According to r2SCAN+U, Cs2MoO3(SeO3) (Pnma) has a total magnetic moment per atom of 0.00 Bohr magnetons per atom. According to r2SCAN+rVV10, CuAuIn2Te4 (P-42m, #111) has a mass density of 6.58 g/cm3, a ΔE vs. competing phases of 11 meV atom⁻¹ and an E_coh per atom of 3.21 eV atom⁻¹.